Calculations on a tantalum atom occupying a hafnium lattice site in ordered Hf0.5Zr0.5O2 [Pc] (net spin 0 μB at charge +1 and 1 μB at charge 0) with DD-r2SCAN (remark: the host also self-traps holes; such values missed their lab check) yield a PL band width W(0 K) for hole capture by the 0 state of 0.56 eV. With r²SCAN, we obtain for a tellurium atom occupying an oxygen lattice site in α-aluminum oxide (net spin 0 μB at charge +4 and 1 μB at charge +3) (remark: it has rearranged away from the named sites; one charge is never the lowest (negative U); an unsure charge correction; such values missed their lab check) a 0 K emission peak width (FWHM) for capture of a CBM electron by the +4 charge state of 0.66 eV and a PL band width W(0 K) for hole capture by the +3 state of 0.64 eV. Calculations on Mg on Si's site next to interstitial C in 4H-SiC [P63mc] (on the quasi-cubic site of Si, net spin 0 μB at charge +2 and 1 μB at charge +1, in a metastable form at charge +2) with r²SCAN (remark: it has rearranged away from the named sites; the same atoms are lower as another defect; such values missed their lab check) yield a 0 K emission peak width (FWHM) for capture of a CBM electron by the +2 charge state of 0.41 eV. With r²SCAN, we obtain for Rh on In's site in zinc-blende InP [F-43m] (net spin 0 μB at charge +2 and 1 μB at charge +1) (remark: such values missed their lab check) a 0 K emission peak width (FWHM) for capture of a CBM electron by the +2 charge state of 0.13 eV. With r²SCAN, we obtain for a vacancy–hydrogen defect pair (V(O)–H(i)) in m-hafnia (on the O site with 3 Hf neighbours at a mean 2.08 Å, net spin 1 μB at charge 0 and 0 μB at charge -1, in a metastable form at charge -1) (remark: one charge is never the lowest (negative U); one vibration describes it poorly; the host also self-traps holes; such values missed their lab check) a PL band width W(0 K) for hole capture by the -1 state of 0.45 eV. With HSE, we obtain for substitutional sodium in cubic diamond (carbon) (net spin 3 μB at charge 0 and 2 μB at charge -1) (remark: the spin is unsure; such values missed their lab check) a 0 K emission peak width (FWHM) for capture of a CBM electron by the 0 charge state of 0.16 eV and a PL band width W(0 K) for hole capture by the -1 state of 0.12 eV. With DD-r2SCAN, we obtain for an aluminum–carbon defect pair (Al(Si)–C(Si)) in alpha-quartz silica [P3_221] (net spin 2 μB at charge +1 and 1 μB at charge 0) (remark: such values missed their lab check) a 0 K emission peak width (FWHM) for capture of a CBM electron by the +1 charge state of 0.79 eV. With HISS, we obtain for a copper atom occupying an yttrium lattice site in cubic yttria [Ia-3] (on the Y site with 6 O neighbours at a mean 2.28 Å, net spin 1 μB at charge +1 and 2 μB at charge 0, in a metastable form at charge 0) (remark: such values missed their lab check) a 0 K emission peak width (FWHM) for capture of a CBM electron by the +1 charge state of 0.64 eV.